DFT (r2SCAN) run on CsLiSi₂Te₃ [R3c, No. 161] finished: crystal density = 3.83 g cm⁻³, energy relative to the most stable decomposition products = 293 meV per atom, cohesive energy of the solid = 3.01 eV atom⁻¹
r2SCAN+U run on CuPt₂AuO₆ [Cmmm, No. 65] finished: crystal density = 10.38 g cm⁻³, energy relative to the most stable decomposition products = 96 meV per atom, Fermi-level density of states = 0.32 per eV per atom
r2SCAN+rVV10 run on AgCuHgZnBr₆ [C2, No. 5] finished: crystal density = 5.59 g cm⁻³, energy relative to the most stable decomposition products = 26 meV per atom, cohesive energy of the solid = 2.46 eV atom⁻¹
DFT (r2SCAN) run on tripod kagome Nd₃Mg₂Sb₃O₁₄ finished: crystal density = 6.34 g cm⁻³, energy relative to the most stable decomposition products = -29 meV per atom
r2SCAN+rVV10 run on Pb₇GeTe₈ [Fm3̄m, No. 225] finished: crystal density = 7.92 g cm⁻³, energy relative to the most stable decomposition products = 25 meV per atom, cohesive energy of the solid = 3.25 eV atom⁻¹
DFT (PBEsol) run on Ta₂V₃Al [P6₃/mmc, No. 194] finished: crystal density = 10.18 g cm⁻³, energy relative to the most stable decomposition products = 10 meV per atom, Fermi-level density of states = 1.02 per eV per atom
DFT (r2SCAN) run on LiAlSi₃C₄ [P6₃mc, No. 186] finished: crystal density = 3.04 g cm⁻³, cohesive energy of the solid = 5.65 eV atom⁻¹
DFT (r2SCAN) run on Cu₄Au₃ [Immm, No. 71] finished: crystal density = 14.20 g cm⁻³, energy relative to the most stable decomposition products = 4 meV per atom, cohesive energy of the solid = 3.74 eV atom⁻¹, Fermi-level density of states = 0.28 per eV per atom
DFT (r2SCAN) run on Tl₃VSe₄ [Pnma, No. 62] finished: crystal density = 6.49 g cm⁻³, energy relative to the most stable decomposition products = 7 meV per atom, cohesive energy of the solid = 3.28 eV atom⁻¹
DFT (r2SCAN) run on YPtSi₃ [I4mm, No. 107] finished: crystal density = 7.08 g cm⁻³, energy relative to the most stable decomposition products = 75 meV per atom, cohesive energy of the solid = 5.52 eV atom⁻¹, Fermi-level density of states = 0.29 per eV per atom
r2SCAN+rVV10 run on K₂SnP₂ [Ibam, No. 72] finished: crystal density = 2.79 g cm⁻³, cohesive energy of the solid = 2.96 eV atom⁻¹
DFT (r2SCAN) run on Sc₄Rh₇As₆ [Im3̄m, No. 229] finished: crystal density = 8.31 g cm⁻³, energy relative to the most stable decomposition products = -21 meV per atom, cohesive energy of the solid = 5.24 eV atom⁻¹, Fermi-level density of states = 0.40 per eV per atom
DFT (r2SCAN) run on FeRu₃Si₄ [R3̄m, No. 166] finished: crystal density = 8.22 g cm⁻³, energy relative to the most stable decomposition products = 53 meV per atom, cohesive energy of the solid = 5.80 eV atom⁻¹, Fermi-level density of states = 0.10 per eV per atom
r2SCAN+rVV10 run on antimony arsenide [Pnma, No. 62] finished: crystal density = 5.99 g cm⁻³, energy relative to the most stable decomposition products = 15 meV per atom, cohesive energy of the solid = 2.92 eV atom⁻¹ [experimental value: SbAs (hexagonal, R-3m): density = 6 g/cm³ (298 K)]
r2SCAN+U run on PbV₄O₉ [P4/n, No. 85] finished: crystal density = 5.00 g cm⁻³, energy relative to the most stable decomposition products = 26 meV per atom
r2SCAN+rVV10 run on zinc-blende InSb [F-43m] finished: crystal density = 5.65 g cm⁻³, energy relative to the most stable decomposition products = -185 meV per atom, cohesive energy of the solid = 2.91 eV atom⁻¹ [experimental value: density = 5.8 g/cm³ (zincblende, 300 K), cohesive energy = 538 kJ/mol (zincblende, heat of atomization at 298 K, from thermochemical data)]
DFT-LDA run on Ti₈NbSi₂ [Pbam, No. 55] finished: crystal density = 5.19 g cm⁻³, energy relative to the most stable decomposition products = 39 meV per atom, Fermi-level density of states = 1.17 per eV per atom
DFT (r2SCAN) run on Ga₂Ti₂O₇ [C2/m, No. 12] finished: crystal density = 4.42 g cm⁻³, energy relative to the most stable decomposition products = 26 meV per atom, cohesive energy of the solid = 5.91 eV atom⁻¹
DFT (r2SCAN) run on Cd₂Si₂AsP₃ [C2, No. 5] finished: crystal density = 4.27 g cm⁻³, energy relative to the most stable decomposition products = 3 meV per atom, cohesive energy of the solid = 3.33 eV atom⁻¹
DFT (r2SCAN) run on Pd₂Cu₅Be₅ [P4/mmm, No. 123] finished: crystal density = 7.64 g cm⁻³, energy relative to the most stable decomposition products = 24 meV per atom, cohesive energy of the solid = 4.11 eV atom⁻¹, Fermi-level density of states = 0.30 per eV per atom
DFT (r2SCAN) run on Mo₅Si₃C Nowotny phase finished: crystal density = 8.01 g cm⁻³, energy relative to the most stable decomposition products = 41 meV per atom, cohesive energy of the solid = 5.85 eV atom⁻¹, Fermi-level density of states = 0.46 per eV per atom
r2SCANh run on NaMg₆GaS₈ [Fm3̄m, No. 225] finished: crystal density = 2.90 g cm⁻³, energy relative to the most stable decomposition products = 43 meV per atom
DFT (r2SCAN) run on GaTi₃N₂ [P6₃/mmc, No. 194] finished: crystal density = 5.68 g cm⁻³, energy relative to the most stable decomposition products = 21 meV per atom, cohesive energy of the solid = 5.93 eV atom⁻¹, Fermi-level density of states = 0.58 per eV per atom
DFT (r2SCAN) run on Ca₃Ta₄Nb₂O₁₂ [Cmm2, No. 35] finished: crystal density = 7.72 g cm⁻³, energy relative to the most stable decomposition products = 28 meV per atom, cohesive energy of the solid = 6.96 eV atom⁻¹